Simulation summary

Al$_2$Sc (Fd$\bar{3}$m), 0.2 at% Al above stoichiometry by PBEsol + dilute-defect thermodynamics (remark: the same calculation in r2SCAN missed its lab check on diffusion in compounds; a lower path may exist) => apparent activation energy for interstitial-mediated diffusion at 300 °C, Al interstitial, formation plus migration 3.32 eV, apparent activation energy for interstitial-mediated diffusion at 300 °C, Sc interstitial, formation plus migration 5.84 eV
Hf$_{0.5}$Zr$_{0.5}$O$_2$:Lu (12.5 cat%) in the monoclinic P21/c phase with compensating V_O on 3.12% of sites, zero external stress, random alloy modelled by one Hf$_{14}$Zr$_{14}$Lu$_4$O$_{62}$ SQS by r2SCAN+rVV10 => O effective coordination number 3.4, mean bond distance of O to its bonded neighbours 2.137 angstrom
gaseous AuMe3(C2Me2), C2Me2: 2-butyne by PBE0-D3(BJ) => smallest Au-C interatomic distance, central atom to ligand 2.030 angstrom, longest Au-C bond length, centre to ligand 2.374 angstrom, intrinsic atomic orbital charge on the central Au 1.00 e, q(Au) of the central atom from Bader analysis 0.44 e
gaseous Ni(dmap)2, name: bis(1-dimethylamino-2-propoxo)nickel by B2GP-PLYP-D3(BJ)//ωB97X-D3(BJ) (remark: not checked against measurements; spin-contaminated) => vertical ionization potential 6.62 eV
reduced-density amorphous InGaZnO$_4$ (ρ = 4.75 g cm⁻³), O atom (bonded to 1 In, 1 Ga and 1 Zn; 3.56 Å from the defect) at interstitial H (charge -1; as H on metal; nearest metals Ga at 1.6 Å, In at 2.6 Å, Zn at 2.7 Å, In at 3.4 Å and Ga at 3.6 Å) by r2SCAN (remark: not checked against measurements; a learned potential made the glass; usually not the lowest form at this charge; without the cell's charged background, about 0.2 eV higher per unit of positive charge; with the core hole its sign may differ) => initial-state O 1s binding energy relative to the average for oxygen in the defect-free film 0.02 eV, O 1s binding energy shift in the initial-state approximation, relative to the same atom without the defect 0.14 eV
short-circuited VN(111)/Hf$_{0.5}$Zr$_{0.5}$O$_2$(001)/VN(111) capacitor with a polar Pca2_1 film and N-terminated electrodes, 8 cation layers, ordered alloy, rock-salt VN strained to match the film, abrupt interfaces, single domain, polarization referenced to cubic fluorite by r2SCAN+rVV10 (remark: not checked against measurements; an electrode reconstructed) => out-of-plane polarisation at the film centre normalised to the bulk value 128 %
an O vacancy near the interface of HfO2/SiO2 on Si(110), 1.5 Å into the amorphous HfO2 from interface 2, the first interface of SiO2 with HfO2, at a site bonded to 3 Hf by TASK (remark: one site in one model; a lower structure may be missing; the same calculation in HSE06 missed its lab check) => +2/+1 trap level above the silicon valence band edge 0.06 eV
Ti(NMe2)4 adsorbed on bare Si(100), with buckled dimers (p(2×2)), coverage 0.85 per nm², intact by rev-vdW-DF2//r2SCAN+rVV10 (remark: the same calculation in r2SCAN+rVV10 missed its lab check; partly dissociated, with a bond stretched by over 18%) => adsorption energy E$_{ads}$ (negative = exothermic) -3.18 eV
perovskite CaHfO3, stress-free, space group Pnma, pseudocubic axes a ≤ b ≤ c, single domain at 0 K and fixed strain by r2SCAN+rVV10 with PBEsol's Born charges and ε∞ => ε$_a$(0) 34.7, b-axis static dielectric constant 23.4, static relative permittivity along the c axis 23.4
the aqueous cleavage of the Si-O bond of C6H18O3Si3 (SMILES C[Si]1(C)O[Si](C)(C)[O:2][Si:1](C)(C)O1, between its mapped atoms) by acid hydrolysis with H3O⁺, 3 further explicit waters, etchant at 1 mol/L, associative path by ωB97M-V/SMD//B3LYP-D4 (remark: this method missed its lab check; probably too high, as the hydronium must stay beside the bond) => Gibbs free energy barrier at 25 °C (largest rise from the reactants or any preceding minimum) 90.7 kJ/mol, log10 of the per-bond transition state theory rate in s⁻¹ at 25 °C in 1 M etchant -3.1, base-10 logarithm of the second-order rate constant per bond in L/(mol·s) from the Eyring equation at 25 °C and infinite dilution -3.1
perovskite SrTiO3 with 2 Ga for Ti and 1 O vacancy in 8 formula units, lowest arrangement found, stress-free, space group Pmm2 by r2SCAN+rVV10 (remark: not checked against measurements; its symmetry isn't settled) => effective coordination number (ECoN) of Ti 6, largest titanium shift from the ideal position 0.03 angstrom, average Ga–ligand bond length 1.910 angstrom, shortest Ga–X bond (X = any bonded atom) 1.829 angstrom, effective coordination number (ECoN) of Ga 4.9, largest gallium shift from the ideal position 0.12 angstrom
reaction tmm* + O* → CH2C(CH)CH2* + OH* on Ru(10-11), tmm: trimethylenemethane by harmonic transition-state theory on rev-vdW-DF2 (remark: this method missed its lab check on barriers) => log10 k$_{fwd}$ (s⁻¹ per site, unit coverages) at 200 °C -1.1, log10 k$_{fwd}$ (s⁻¹ per site, unit coverages) at 300 °C 1.4, log10 k$_{fwd}$ (s⁻¹ per site, unit coverages) at 400 °C 3.2, log10 of the reverse rate constant in s⁻¹ at 300 °C, per site at unit coverages 5.0
ZrO$_2$ in the polar orthorhombic Pca2_1 structure with Al replacing 6.25% and Ce replacing 3.12% of the cations, charge-balanced by vacancies on 1.56% of the O sites, zero external stress, one special quasi-random Zr$_{29}$Al$_2$CeO$_{63}$ cell, domain-wall-free switching with interchange of the spacer and polar layers by LDA (remark: the same calculation in r2SCAN+rVV10 missed its lab check; real films switch at far lower fields) => intrinsic E$_c$ from the steepest slope of the path (forward) 7.9 MV/cm, E$_c$,int from the path's maximum slope, backward direction 6.1 MV/cm
Li and Nb co-doped wurtzite GaN (12.5% and 12.5% of cation sites, respectively), zero external stress, random alloy modelled by one Ga$_{36}$Li$_6$Nb$_6$N$_{48}$ SQS by r2SCAN+rVV10 (remark: the gap is narrow, which makes responses unsure) => (Z*$_{11}$ + Z*$_{22}$)/2 of N, mean, with axis 3 along c -2.70 e, mean Born effective charge of nitrogen parallel to the c axis -2.93 e
saddle point for the gas-phase MoO$_2$Br$_2$ + Al(CH$_3$)$_3$ → MoO$_2$(CH$_3$)Br + Al(CH$_3$)$_2$Br ligand-exchange reaction, singlet-state reaction by ωB97X-D3(BJ) => imag. freq. (abs. value) 98 cm⁻¹, O···Al separation in the additional bonding contact between the reactants 2.02 angstrom, Mayer bond order for the additional inter-reactant O-Al bond 0.35, sum of Hirshfeld charges on the atoms of the first reactant 0.20 e
polar orthorhombic (Pca21) ZrO2 with Nb on 12.5% of the cation sites and compensating vacancies on 3.12% of the cation sites, stress-free, one quasi-random Zr27Nb4O64 cell, single domain, axis 1 the long one and 3 along the polarization as counted from fluorite by LDA (remark: not checked against measurements) => piezoelectric strain constant d$_{33}$ -3.4 pm/V, piezoelectric strain constant d$_{31}$ -1.9 pm/V, piezoelectric strain constant d$_{32}$ -2.9 pm/V, piezoelectric strain constant d$_{15}$ -2.5 pm/V, piezoelectric strain constant d$_{24}$ 8.1 pm/V, thin-film piezoelectric coefficient d33,f along c, substrate-clamped -5.05 pm/V
bcc W(110) under a monolayer of hexagonal BN, slab supercell with a 114 Å² surface area per side by r2SCAN + Boltzmann transport (remark: this method missed its lab check) => complement of the specularity parameter, 1 - p (0 for specular scattering) 0.042, Δρ·d per surface, thick-film limit, averaged over current directions 0.61 μΩ cm nm, thickness-normalized surface resistivity contribution, Δρ·t per surface, thick film, [001] current direction 0.49 μΩ cm nm, thickness-normalized surface resistivity contribution, Δρ·t per surface, thick film, [1$\bar{1}$0] current direction 0.73 μΩ cm nm
loss of one H atom from adsorbed CNH to the surface, forming CN* and H*, on Al-terminated CuAl$_2$(001) (θ phase) by rev-vdW-DF2 (remark: the surface itself rearranges) => N-H bond length in the transition state (breaking bond) 1.52 angstrom, imaginary frequency of the transition state (magnitude, rigid slab) 1101 cm⁻¹, q$_{ads}$(TS), net Bader charge -2.06 e, ΔZPE‡ (forward) -0.19 eV
amorphous TiO$_2$ network, reaction Ti-O + H2 → Ti-H + H-O of one molecule with one Ti-O bond, one bond selected for low E$_{TS}$, r = 1.87 Å, CN(attacked Ti) = 5 O, CN(leaving O) = 3 Ti, θ(Ti–O–Ti) = 101° and 124° relative to the bond by r2SCAN on r2SCAN+rVV10 geometries (remark: the same calculation in r2SCAN+rVV10 missed its lab check on reaction energies; a learned potential made the glass; other bonds change too; the search is unsure in glasses with a metal; reducing the cations instead may be far more favourable; the attacked bond doesn't fully break) => product-state energy with the free molecule plus empty glass as the zero of energy (negative = more stable) 0.89 eV
the reaction H2* → 2 H* on Mo(110) precovered with 5.3 Cl per nm², 1.12 nm² cell by harmonic transition-state theory on RPBE//rev-vdW-DF2 => log10 of the reverse rate constant in s⁻¹ at 300 °C, per site at unit coverages 4.5, base-10 logarithm of the reaction probability per incident gas molecule at 300 °C, if not blocked by the layer -3.6
rutile TiO2 with 2 In for Ti and 2 Cl for O in 8 formula units, lowest arrangement found, stress-free, space group Imma by DD-PBE0 on r2SCAN+rVV10 geometries (remark: not checked against measurements) => calculated band gap E$_g$ 3.48 eV
2H-tungsten(IV) selenide, Zn in an interstitial position (Zn$_{i}$), Δμ$_i$ = 0 for all elements, relative to the elemental phases by rev-vdW-DF2 with HSE06 band edges (remark: a lower state may be missing; not checked against measurements) => formation energy (E$_F$ = E$_g$/2) 1.91 eV, stable charge state q at midgap E$_F$ 0.00 e
BaAu$_2$Sn$_2$ (P4/nmm), at the r2SCAN equilibrium geometry by LAK + Boltzmann transport with a constant relaxation time (remark: the same calculation in r2SCAN missed its lab check on Hall coefficients for a constant mean free path; so anisotropic that a polycrystal's value can lie far from the mean) => ordinary R$_H$ at 295 K (H ∥ a, low-field limit, negative if electron-like) 5.17 ×10⁻¹⁰ m³/C, ordinary weak-field Hall coefficient at 295 K with the field along the c axis (negative for electron-like carriers) -2.01 ×10⁻¹⁰ m³/C, orientationally averaged weak-field ordinary Hall coefficient at 295 K 2.78 ×10⁻¹⁰ m³/C
gas-phase reaction Rh(iPr-amd)(cod) → Rh(cod) + iPr-amd, cod: 1,5-cyclooctadiene, iPr-amd: N,N'-diisopropylacetamidinato by r2SCAN-D4//PBE0-D3(BJ) (remark: not checked against measurements) => bond dissociation energy at 298 K (as an enthalpy) 370.5 kJ/mol
GaN(0001), with OH on three in four of the top Ga atoms and H2O on the rest, after adsorbing 5.7 HF per nm², 1.05 nm² cell by HSE06//r2SCAN+rVV10 (remark: a rebuilt layer, which a real surface needn't reach; the polar slab has an unscreened field; the starting surface has a lower form) => shift of the vacuum level from the unmodified surface, relative to the potential deep in the slab 0.54 eV
V_O in a-Ga-Zn-O (Ga:Zn = 1:1), site average by HISS (remark: a learned potential made the glass; not checked against measurements) => smallest single-jump barrier for the vacancy to move, charge +2 0.82 eV
rock-salt TaC (Fm-3m), Mo on Ta's site by RPBE (remark: not checked against measurements) => trace of the relaxation volume tensor -1.4 Å3, rate of change of formation energy with (001) in-plane biaxial tensile strain 45 meV/%, formation energy change per unit tensile strain under [100] uniaxial stress 19 meV/%
bare W(110) slab, reaction [C4H11O3P]* + Mo(CO)6 → [C4H11O3P]Mo(CO)5* + CO at a full inhibitor layer of butylphosphonic acid (bound by BuPO3H2 → PC4H10O3* + ½ H2; 5.4 per nm²), 1.48 nm² supercell, gas pressure 10 Pa by transition-state theory on optB88-vdW//r2SCAN+rVV10 (remark: not checked against measurements; from a constrained structure, not a true saddle; with estimated vibrations) => Arrhenius E$_a$ of the reaction from the adsorbed state at 250 °C 5.41 eV, log10 of the first-order rate constant for reaction of the adsorbed species, in s⁻¹, at 250 °C -42.1, log10 of the fraction of impinging molecules that react at 250 °C -53.0
amorphous indium gallium zinc oxide with an atomic ratio of In:Ga:Zn = 1:4:1, O atom (bonded to 2 In and 2 Ga; 3.47 Å from the defect) at interstitial H (charge -1; as a hydroxyl; nearest metals Ga at 2.4 Å, Ga at 2.5 Å, In at 2.6 Å, Ga at 2.7 Å and In at 2.9 Å) by r2SCAN (remark: not checked against measurements; a learned potential made the glass; metals trap two of the electrons, and in HSE06 such forms are almost never as stable as charge +1; includes a lasting rearrangement of the glass; without the cell's charged background, about 0.2 eV higher per unit of positive charge; with the core hole its sign may differ) => initial-state O 1s binding energy relative to the average for oxygen in the defect-free film -0.06 eV, O 1s binding energy shift in the initial-state approximation, relative to the same atom without the defect -0.25 eV
gaseous CFBr2⁻, singlet, anion of: dibromofluoromethyl radical by ωB97X-D3(BJ) => carbon–fluorine distance 1.358 angstrom, distance between the central C atom and a coordinating Br atom 2.128 angstrom, Br–C–Br angle 102 degrees, Br–C–F angle 102 degrees
single Au atom adsorbed on clean TiN(111) with Ti as the outermost layer, before reaction with the surface by PBEsol (remark: the same calculation in r2SCAN+rVV10 missed its lab check; the program warned about an electronic state; the slab's magnetism may be an artefact) => binding energy relative to the free atom (positive = bound) 4.52 eV
Lu$_4$PdGa$_{12}$ (Im$\bar{3}$m), at the r2SCAN equilibrium geometry by LAK => Fermi velocity averaged over the Fermi surface 7.47 ×10⁵ m/s